ordered KO3Br0.5Cl0.5 in R3m by r2SCAN+rVV10 (remark: doubtful: it includes the strain energy of another functional's geometry) => mixing energy relative to KO3Br and KO3Cl in the R3m structure 7.502 meV atom⁻¹